We ran r²SCAN+rVV10 on an isolated slab with 6 metal-atom layers built from bulk P42/nmc HfO₂ in the (110) orientation (Miller indices referred to a 3.6 × 3.6 × 5.2 Å cell, 2 H₂O adsorbed per 26 Å² surface cell on each side) (remark: not checked against measurements; it may have no barrier to the lower form; only metastable) and found that its spacing between cation layers 1 and 2 (counted from the surface, mean of both faces) is 2.520 Å, its spacing between cation layers 2 and 3 (counted from the surface, mean of both faces) is 2.514 Å and its spacing between cation layers 3 and 4 (counted from the surface, mean of both faces) is 2.523 Å.